With r²SCAN, we obtain for tetragonal Rb3AgF7 (P4/mbm, #127) a net moment of 0.0 μB/atom.